CoTi₅ (P4/mmm) / r²SCAN+rVV10 / spin polarisation of the electronic states near the Fermi level: 0.86 % / maximum site-projected spin moment: 1.190 μB
Hg₇Se₆Te (R3m), pressure: 0.5 GPa / r2SCAN meta-GGA / lowest optical-branch frequency at the BZ center (negative for an imaginary mode): 12.41 cm^-1